Computed values

## orthorhombic YMoB4 (Pbam, No. 55)
phonons at Γ and the response to a field (r2SCAN) results
static permittivity, as AMSET was given it: 35.9
polar phonon's effective energy: 31 meV

## monoclinic Fe8Co2Ge (C2/m, No. 12)
r2SCAN results
volume: 11.6 Å³ per atom

## hexagonal Y2O2S
HSE06 results
calculated least direct gap: 4.39 eV

## Li3VS4 (P-43m)
r2SCAN results
volume: 26.1 Å³ per atom